r²SCAN on HSE06 geometries predicts that the tin-vacancy pair (Sn(In)–V(In)) in bixbyite In2O3 (charge -1, spin 1/2, on the In site with 6 O at a mean 2.18 Å and the In site with 6 O at a mean 2.19 Å, about C1 symmetry, nucleus: In with 6 O at 2.11 to 2.24 Å, 2.23 Å from the atom with the most spin) (remark: this charge is never the stable one) has a ¹¹⁵In nuclear quadrupole coupling constant of 138 MHz and a site spin magnetisation (Voronoi-cell integration) of -0.006 electrons.
PBEsol on HSE06 geometries predicts that the vacancy-vacancy pair (V(Zn)–V(Zn)) in Ga1 In1 O4 Zn1 in P2/m (Ga and Zn ordered in rows, charge -1, spin 1/2, about C1 symmetry, nucleus: In with 5 O at 2.09 to 2.18 Å, 3.23 Å from the atom with the most spin) has a ¹¹⁵In nuclear quadrupole coupling constant of 261 MHz and a site spin magnetisation (Voronoi-cell integration) of 0.003 electrons.